Sr–Au pair (neutral atoms, isolated), lowest electronic state found, classical scattering by the repulsive part of the potential, Au striking Sr at rest, by laboratory energy / scalar-relativistic r²SCAN (remark: not checked against measurements) / nuclear stopping cross section (at 325 eV) 717 eV Å² / nuclear stopping cross section (at 974 eV) 1410 eV Å² / nuclear stopping cross section (at 3248 eV) 2720 eV Å² / nuclear stopping cross section (at 9744 eV) 4480 eV Å²
Sc–Sr pair (neutral atoms, isolated), lowest electronic state found, classical scattering by the repulsive part of the potential, Sr striking Sc at rest, by laboratory energy / scalar-relativistic r²SCAN (remark: not checked against measurements) / nuclear stopping cross section (at 295 eV) 566 eV Å² / nuclear stopping cross section (at 885 eV) 1010 eV Å² / nuclear stopping cross section (at 2949 eV) 1690 eV Å² / nuclear stopping cross section (at 8847 eV) 2440 eV Å²
Pd–Pt pair (neutral atoms, isolated), lowest electronic state found, classical scattering by the repulsive part of the potential, Pt striking Pd at rest, by laboratory energy / scalar-relativistic r²SCAN (remark: not checked against measurements) / nuclear stopping cross section (at 283 eV) 676 eV Å² / nuclear stopping cross section (at 850 eV) 1350 eV Å² / nuclear stopping cross section (at 2833 eV) 2650 eV Å² / nuclear stopping cross section (at 8499 eV) 4530 eV Å²
an isolated pair of neutral V and Ga atoms, lowest electronic state found, classical scattering by the repulsive part of the potential, V striking Ga at rest, by laboratory energy / scalar-relativistic r²SCAN (remark: not checked against measurements) / nuclear stopping cross section (at 173 eV) 302 eV Å² / nuclear stopping cross section (at 519 eV) 544 eV Å² / nuclear stopping cross section (at 1731 eV) 923 eV Å² / nuclear stopping cross section (at 5192 eV) 1430 eV Å²
Nb–In pair (neutral atoms, isolated), lowest electronic state found, classical scattering by the repulsive part of the potential, Nb striking In at rest, by laboratory energy / scalar-relativistic r²SCAN (remark: not checked against measurements) / nuclear stopping cross section (at 181 eV) 470 eV Å² / nuclear stopping cross section (at 543 eV) 878 eV Å² / nuclear stopping cross section (at 1809 eV) 1650 eV Å² / nuclear stopping cross section (at 5427 eV) 2670 eV Å²
Ne–Na pair (neutral atoms, isolated), lowest electronic state found, classical scattering by the repulsive part of the potential, Na striking Ne at rest, by laboratory energy / scalar-relativistic r²SCAN (remark: not checked against measurements) / nuclear stopping cross section (at 214 eV) 241 eV Å² / nuclear stopping cross section (at 642 eV) 336 eV Å² / nuclear stopping cross section (at 2139 eV) 466 eV Å² / nuclear stopping cross section (at 6418 eV) 550 eV Å²
He–Cr pair (neutral atoms, isolated), lowest electronic state found, classical scattering by the repulsive part of the potential, Cr striking He at rest, by laboratory energy / scalar-relativistic r²SCAN (remark: not checked against measurements) / nuclear stopping cross section (at 1399 eV) 228 eV Å² / nuclear stopping cross section (at 4197 eV) 318 eV Å² / nuclear stopping cross section (at 13991 eV) 408 eV Å² / nuclear stopping cross section (at 41972 eV) 402 eV Å²
Zr–Bi pair (neutral atoms, isolated), lowest electronic state found, classical scattering by the repulsive part of the potential, Zr striking Bi at rest, by laboratory energy / scalar-relativistic r²SCAN (remark: not checked against measurements) / nuclear stopping cross section (at 144 eV) 360 eV Å² / nuclear stopping cross section (at 431 eV) 680 eV Å² / nuclear stopping cross section (at 1437 eV) 1280 eV Å² / nuclear stopping cross section (at 4310 eV) 2110 eV Å²
Ge–Ta pair (neutral atoms, isolated), lowest electronic state found, classical scattering by the repulsive part of the potential, Ta striking Ge at rest, by laboratory energy / scalar-relativistic r²SCAN (remark: not checked against measurements) / nuclear stopping cross section (at 349 eV) 648 eV Å² / nuclear stopping cross section (at 1047 eV) 1250 eV Å² / nuclear stopping cross section (at 3491 eV) 2360 eV Å² / nuclear stopping cross section (at 10474 eV) 3990 eV Å²
an isolated pair of neutral Pd atoms, lowest electronic state found, classical scattering by the repulsive part of the potential, Pd striking Pd at rest, by laboratory energy / scalar-relativistic r²SCAN (remark: not checked against measurements) / nuclear stopping cross section (at 200 eV) 490 eV Å² / nuclear stopping cross section (at 600 eV) 952 eV Å² / nuclear stopping cross section (at 2000 eV) 1830 eV Å² / nuclear stopping cross section (at 6000 eV) 3050 eV Å²
Rb–Sr pair (neutral atoms, isolated), lowest electronic state found, classical scattering by the repulsive part of the potential, Rb striking Sr at rest, by laboratory energy / scalar-relativistic r²SCAN (remark: not checked against measurements) / nuclear stopping cross section (at 198 eV) 526 eV Å² / nuclear stopping cross section (at 593 eV) 921 eV Å² / nuclear stopping cross section (at 1975 eV) 1550 eV Å² / nuclear stopping cross section (at 5926 eV) 2440 eV Å²
Li–Cd pair (neutral atoms, isolated), lowest electronic state found, classical scattering by the repulsive part of the potential, Cd striking Li at rest, by laboratory energy / scalar-relativistic r²SCAN (remark: not checked against measurements) / nuclear stopping cross section (at 1720 eV) 400 eV Å² / nuclear stopping cross section (at 5159 eV) 617 eV Å² / nuclear stopping cross section (at 17198 eV) 874 eV Å² / nuclear stopping cross section (at 51594 eV) 1050 eV Å²
Ca–Co pair (neutral atoms, isolated), lowest electronic state found, classical scattering by the repulsive part of the potential, Co striking Ca at rest, by laboratory energy / scalar-relativistic r²SCAN (remark: not checked against measurements) / nuclear stopping cross section (at 247 eV) 347 eV Å² / nuclear stopping cross section (at 741 eV) 642 eV Å² / nuclear stopping cross section (at 2470 eV) 1170 eV Å² / nuclear stopping cross section (at 7411 eV) 1730 eV Å²
B–Si pair (neutral atoms, isolated), lowest electronic state found, classical scattering by the repulsive part of the potential, Si striking B at rest, by laboratory energy / scalar-relativistic r²SCAN (remark: not checked against measurements) / nuclear stopping cross section (at 360 eV) 248 eV Å² / nuclear stopping cross section (at 1079 eV) 361 eV Å² / nuclear stopping cross section (at 3598 eV) 483 eV Å² / nuclear stopping cross section (at 10794 eV) 492 eV Å²
In–Tl pair (neutral atoms, isolated), lowest electronic state found, classical scattering by the repulsive part of the potential, In striking Tl at rest, by laboratory energy / scalar-relativistic r²SCAN (remark: not checked against measurements) / nuclear stopping cross section (at 156 eV) 422 eV Å² / nuclear stopping cross section (at 469 eV) 838 eV Å² / nuclear stopping cross section (at 1562 eV) 1610 eV Å² / nuclear stopping cross section (at 4685 eV) 2710 eV Å²
V–Rb pair (neutral atoms, isolated), lowest electronic state found, classical scattering by the repulsive part of the potential, V striking Rb at rest, by laboratory energy / scalar-relativistic r²SCAN (remark: not checked against measurements) / nuclear stopping cross section (at 160 eV) 306 eV Å² / nuclear stopping cross section (at 479 eV) 556 eV Å² / nuclear stopping cross section (at 1596 eV) 960 eV Å² / nuclear stopping cross section (at 4788 eV) 1410 eV Å²
Rb–In pair (neutral atoms, isolated), lowest electronic state found, classical scattering by the repulsive part of the potential, In striking Rb at rest, by laboratory energy / scalar-relativistic r²SCAN (remark: not checked against measurements) / nuclear stopping cross section (at 234 eV) 595 eV Å² / nuclear stopping cross section (at 703 eV) 1100 eV Å² / nuclear stopping cross section (at 2343 eV) 2050 eV Å² / nuclear stopping cross section (at 7030 eV) 3220 eV Å²
an isolated pair of neutral Zn and As atoms, lowest electronic state found, classical scattering by the repulsive part of the potential, Zn striking As at rest, by laboratory energy / scalar-relativistic r²SCAN (remark: not checked against measurements) / nuclear stopping cross section (at 187 eV) 341 eV Å² / nuclear stopping cross section (at 562 eV) 652 eV Å² / nuclear stopping cross section (at 1873 eV) 1210 eV Å² / nuclear stopping cross section (at 5618 eV) 1850 eV Å²
O–Na pair (neutral atoms, isolated), lowest electronic state found, classical scattering by the repulsive part of the potential, O striking Na at rest, by laboratory energy / scalar-relativistic r²SCAN (remark: not checked against measurements) / nuclear stopping cross section (at 170 eV) 136 eV Å² / nuclear stopping cross section (at 509 eV) 214 eV Å² / nuclear stopping cross section (at 1696 eV) 311 eV Å² / nuclear stopping cross section (at 5088 eV) 345 eV Å²
Kr–Hf pair (neutral atoms, isolated), lowest electronic state found, classical scattering by the repulsive part of the potential, Kr striking Hf at rest, by laboratory energy / scalar-relativistic r²SCAN (remark: not checked against measurements) / nuclear stopping cross section (at 147 eV) 326 eV Å² / nuclear stopping cross section (at 441 eV) 610 eV Å² / nuclear stopping cross section (at 1469 eV) 1130 eV Å² / nuclear stopping cross section (at 4408 eV) 1880 eV Å²
Cr–Au pair (neutral atoms, isolated), lowest electronic state found, classical scattering by the repulsive part of the potential, Cr striking Au at rest, by laboratory energy / scalar-relativistic r²SCAN (remark: not checked against measurements) / nuclear stopping cross section (at 126 eV) 183 eV Å² / nuclear stopping cross section (at 379 eV) 349 eV Å² / nuclear stopping cross section (at 1264 eV) 662 eV Å² / nuclear stopping cross section (at 3792 eV) 1090 eV Å²
V–Rh pair (neutral atoms, isolated), lowest electronic state found, classical scattering by the repulsive part of the potential, V striking Rh at rest, by laboratory energy / scalar-relativistic r²SCAN (remark: not checked against measurements) / nuclear stopping cross section (at 150 eV) 241 eV Å² / nuclear stopping cross section (at 449 eV) 470 eV Å² / nuclear stopping cross section (at 1495 eV) 897 eV Å² / nuclear stopping cross section (at 4485 eV) 1400 eV Å²
an isolated pair of neutral Pd and Ag atoms, lowest electronic state found, classical scattering by the repulsive part of the potential, Ag striking Pd at rest, by laboratory energy / scalar-relativistic r²SCAN (remark: not checked against measurements) / nuclear stopping cross section (at 201 eV) 512 eV Å² / nuclear stopping cross section (at 604 eV) 988 eV Å² / nuclear stopping cross section (at 2014 eV) 1870 eV Å² / nuclear stopping cross section (at 6041 eV) 3100 eV Å²
La–Hf pair (neutral atoms, isolated), lowest electronic state found, classical scattering by the repulsive part of the potential, La striking Hf at rest, by laboratory energy / scalar-relativistic r²SCAN (remark: not checked against measurements) / nuclear stopping cross section (at 178 eV) 490 eV Å² / nuclear stopping cross section (at 533 eV) 962 eV Å² / nuclear stopping cross section (at 1778 eV) 1860 eV Å² / nuclear stopping cross section (at 5335 eV) 3150 eV Å²